First-principles data

## cubic O3SrTi (space group Pm-3m, no. 221), interstitial Ni atom (Ni(i))
r2SCAN meta-GGA results
remark: a lower state may be missing
unpaired electrons (charge +4): 2
unpaired electrons (charge +3): 1
unpaired electrons (charge +2): 0.0
unpaired electrons (charge +1): 1
local moment on the Ni atom (charge +4, in its PAW sphere): 0.57 μB
local moment on the Ni atom (charge +3, in its PAW sphere): 0.52 μB

## ordered Hf0.5Zr0.5O2 (space group P2_1, no. 4), C at the Hf position (CHf), ordered alloy
r2SCAN meta-GGA results
unpaired electrons (charge -4): 0.0
local moment on the C atom (charge +3, in its PAW sphere): 0.00 μB
local moment on the C atom (charge -3, in its PAW sphere): 0.33 μB

## ordered Ge0.25Si0.75 (space group P-4m2, no. 115), Re at the Ge position (ReGe), ordered alloy
r2SCAN meta-GGA results
remark: the spin is unsure
unpaired electrons (charge 0): 1
unpaired electrons (charge -1): 0.0
local moment on the Re atom (charge 0, in its PAW sphere): 0.80 μB

## Al7BN8 (space group Cm, no. 8), Ge at the Al position (GeAl), ordered compound, not a random alloy, Wyckoff site 4b, 4 × N at d_avg = 1.88 Å
r2SCAN meta-GGA results
remark: a lower state may be missing
unpaired electrons (charge +1): 0.0
unpaired electrons (charge -1): 0.0

## zinc blende AlAs, H at the As position (HAs)
r2SCAN meta-GGA results
unpaired electrons (charge +2): 0.0
unpaired electrons (charge 0): 0.0
unpaired electrons (charge -1): 1
unpaired electrons (charge -2): 0.0
local moment on the H atom (charge -1, in its PAW sphere): -0.01 μB

## α-quartz O2Si (space group P3_221, no. 154), Zr at the Si position (ZrSi)
r2SCAN meta-GGA results
remark: the spin is unsure
unpaired electrons (charge +1): 1
unpaired electrons (charge 0): 0.0
unpaired electrons (charge -2): 0.0

## zinc blende Ge0.5Si0.5, Br at the Ge position (BrGe)
r2SCAN meta-GGA results
unpaired electrons (charge +2): 1
local moment on the Br atom (charge +2, in its PAW sphere): 0.05 μB

## wurtzite GaN, Ir at the Ga position (IrGa)
r2SCAN meta-GGA results
remark: the spin is unsure
unpaired electrons (charge +2): 0.0
unpaired electrons (charge +1): 1
unpaired electrons (charge 0): 2
unpaired electrons (charge -1): 3
local moment on the Ir atom (charge +1, in its PAW sphere): 0.56 μB
local moment on the Ir atom (charge 0, in its PAW sphere): 1.19 μB

## molybdenite (MoS2) (space group P6_3/mmc, no. 194), K at the Mo position (KMo)
r²SCAN+rVV10 results
remark: a lower state may be missing; the spin is unsure
unpaired electrons (charge -2): 1
unpaired electrons (charge -3): 0.0
local moment on the K atom (charge -2, in its PAW sphere): 0.02 μB

## cubic InP (space group F-43m, no. 216), interstitial Zn atom (Zn(i))
r²SCAN+rVV10 results
remark: a lower state may be missing
unpaired electrons (charge +2): 0.0
unpaired electrons (charge +1): 1

## 4H-CSi (space group P6_3mc, no. 186), interstitial Mo atom (Mo(i))
r2SCAN meta-GGA results
remark: the spin is unsure; a lower state may be missing
unpaired electrons (charge +4): 0.0
unpaired electrons (charge +1): 1
unpaired electrons (charge 0): 0.0
local moment on the Mo atom (charge +1, in its PAW sphere): 0.62 μB

## monoclinic As2Se3 (space group P2_1/c, no. 14), Ge at the As position (GeAs), site 4e (3 × Se, mean bond length 2.42 Å)
r²SCAN+rVV10 results
unpaired electrons (charge +1): 0.0
unpaired electrons (charge 0): 1
unpaired electrons (charge -1): 0.0
local moment on the Ge atom (charge 0, in its PAW sphere): 0.21 μB

## zinc-blende BP (space group F-43m), interstitial Co
r2SCAN meta-GGA results
remark: a lower state may be missing
unpaired electrons (charge +1): 2
unpaired electrons (charge 0): 1
unpaired electrons (charge -1): 0.0
local moment on the Co atom (charge +1, in its PAW sphere): 1.45 μB
local moment on the Co atom (charge 0, in its PAW sphere): 0.81 μB

## 2H-MoTe2 (space group P6_3/mmc, no. 194), B at the Te position (BTe)
r²SCAN+rVV10 results
unpaired electrons (charge 0): 1
unpaired electrons (charge -1): 0.0
local moment on the B atom (charge 0, in its PAW sphere): 0.02 μB

## monoclinic O2Zr, interstitial Cr atom (Cr(i))
r2SCAN meta-GGA results
remark: a lower state may be missing
unpaired electrons (charge +5): 1
unpaired electrons (charge +4): 2
unpaired electrons (charge +3): 3
unpaired electrons (charge +2): 4
unpaired electrons (charge +1): 3
unpaired electrons (charge 0): 2

## cubic CeO2, Zn at the Ce position (ZnCe)
r2SCAN meta-GGA results
unpaired electrons (charge +4): 2
unpaired electrons (charge +3): 1
unpaired electrons (charge +2): 0.0
unpaired electrons (charge +1): 1
unpaired electrons (charge 0): 0.0
unpaired electrons (charge -2): 0.0